Simulation summary

Within r2SCAN+rVV10, Sr3P2H4 [C2/m] is found to have a formation energy per atom of -0.8 eV per atom.
Within DFT (r2SCAN), TaMoB2 [P21/m] is found to have a volumetric mass density of 11.52 g cm⁻³, a formation energy ΔEcp relative to the most competing phases of 8 meV per atom, a cohesion energy of 7.19 eV per atom and a DOS(EF) of 0.33 per eV per atom.
Within r2SCAN+rVV10, the (01-12) face of ordered SnTe0.125S0.875 [R3] is found to have a surface energy per unit area of 0.3 J m⁻².
Within DFT (r2SCAN), Ni4GeAs [Pmn21] is found to have a formation energy per atom of -0.2 eV per atom.